Simulation summary

r2SCAN+U predicts that BiCoRuO6 (P312) (at 300 K) has a wavenumber below which vibrational modes carry 50% of the heat current of 68 1/cm and a wavenumber below which vibrational modes carry 90% of the heat current of 270 1/cm.
r2SCAN gives hexagonal Mn3Sn a coefficient of thermal expansion (CTE) in the a direction at 300 K of 17.6 ppm/K, a b-axis CTE at 300 K of 17.6 ppm/K and a c-axis CTE at 300 K of 14.2 ppm/K.
r2SCAN gives Na2PtF6 (P321) a Na-projected ⟨ωph⟩ of 195 1/cm, a Pt-projected ⟨ωph⟩ of 188 1/cm and a F-projected ⟨ωph⟩ of 317 1/cm.
r2SCAN + spin-orbit coupling gives electrons as charge carriers in Sc2GeO5 (C2/c) a Seebeck coefficient S at T = 900 K and doping concentration 1e+18 cm⁻³ of -771 μV/K, a Seebeck coefficient S at T = 900 K and doping concentration 1e+19 cm⁻³ of -573 μV/K, a Seebeck coefficient S at T = 900 K and doping concentration 1e+20 cm⁻³ of -376 μV/K and a Seebeck coefficient S at T = 900 K and doping concentration 1e+21 cm⁻³ of -187 μV/K.
r2SCAN gives BiInO3 (R-3) (at 300 K) a frequency at which the normalised accumulated lattice thermal conductivity for 100 nm crystallites reaches 50% of 57 1/cm and a frequency at which the normalised accumulated lattice thermal conductivity for 100 nm crystallites reaches 90% of 272 1/cm.
r2SCAN gives 27R-SiC (R3m) (at 300 K) a κL of 370 W/(m K), an isotopically pure κph of 410 W/(m K), a lattice thermal conductivity of a polycrystal with 100 nm grains of 87 W/(m K), a lattice thermal diffusivity (D_lat) of 170 mm²/s, a heat capacity at constant volume (Cv) of 2.14 MJ/(m³ K) and a specific-heat-weighted anharmonic phonon linewidth in percent of frequency of 0.13. Measurements on SiC (phase not stated) find a thermal conductivity of 4.9 W/(cm K), or 490 W/(m K) (substrate).
r2SCAN+rVV10 predicts that Sr3In2As4 (Pnnm) (at 600 K) has a lattice thermal conductivity along the a axis within a single 100 nm grain of 0.62 W/(m K), a lattice thermal conductivity κL of an individual 100 nm crystallite along the b axis of 0.75 W/(m K) and a lattice thermal conductivity along the c axis within a single 100 nm grain of 1.4 W/(m K).
r2SCAN+rVV10 gives Mg2HgZn2Se5 (I-4m2) a 1D u_rms(Mg) at 298 K of 0.121 angstrom, a 1D u_rms(Hg) at 298 K of 0.175 angstrom, a 1D u_rms(Zn) at 298 K of 0.125 angstrom and a 1D u_rms(Se) at 298 K of 0.114 angstrom.
r2SCAN and HSE06 gives CuAlCr4S8 (F-43m) a static dielectric constant κ of 10.
HSE06 + spin-orbit coupling gives Ge7Si9 (Pm) an intrinsic conductivity per unit relaxation time (σ/τ) at T = 600 K of 0.00068 ×10¹⁸ per Ω m s and an intrinsic conductivity per unit relaxation time (σ/τ) at T = 900 K of 0.030 ×10¹⁸ per Ω m s.
r2SCAN+rVV10 predicts that Sb3AsS6 (P21/m) has a vibrational free energy at 50 K of 30 meV per atom, a vibrational free energy at 100 K of 25 meV per atom, a vibrational free energy at 200 K of 4 meV per atom, a vibrational free energy at 298 K of -28 meV per atom, a vibrational free energy at 600 K of -170 meV per atom and a vibrational free energy at 1000 K of -417 meV per atom.
r2SCAN predicts that Ga3AlP4 (I-42m) (at 600 K) has an a-axis phonon thermal conductivity κph of 24 W/(m K), a b-axis lattice thermal conductivity of 24 W/(m K) and a c-axis phonon thermal conductivity kph of 24 W/(m K).